RbK2Bi [P-6m2], (11-20) surface, 15.4 Å film by GAM (remark: doubtful: it includes the strain energy of another functional's geometry) → surface energy σ 0.19 J m⁻²
(100)-oriented ZrCuGa surface [Pnma, no. 62], 6.5 Å slab by HSE06 → density of states N(E) averaged over approximately EF ± 0.2 eV 0.570 states/eV per atom
Mo3Ag [Cmmm], neutral Ag vacancy, 36-atom cell, Mo-rich by r²SCAN → formation energy 2.16 eV
alpha-As2Te3 [C2/m], W substituting for As (6-fold site), 1 in 12 by LDA+U+SOC (remark: doubtful: the moment doesn't fit the electron count, so bands are partly filled on this k-mesh) → net magnetic moment of the simulation cell (spin only) 1.842 μ_B, largest local spin magnetic moment μ_spin 1.115 μ_B, largest magnitude of the atomic orbital moment μL 0.101 μ_B
AuPS2, nanosheet by r²SCAN → cell parameter a 3.228 Å, lattice parameter b 5.526 Å, z_max − z_min of the atomic positions 2.945 Å
Au9Ga2Bi [P6/mmm, no. 191] by HSE06 → density of states N(E) averaged over approximately EF ± 0.4 eV 0.243 states/eV per atom
ZrTa5Al2C4 [P-3m1, no. 164], W-on-Ta substitution (W_Ta) (site 3 of 3), 1 out of 20 by PBEsol → energy of substitution 1.73 eV
Sc2BiSbSe6 [Cm, no. 8] by rVV10 → G_VRH 21.40 GPa, E_VRH 54.13 GPa, largest normal-mode wavenumber at the simulation cell's Brillouin-zone center 250.0 cm⁻¹, energy relative to the composition-weighted average of ScBiSe3 and ScSbSe3 in their R3m forms -1.058 meV/atom, Poisson's ratio (Voigt–Reuss–Hill average) 0.265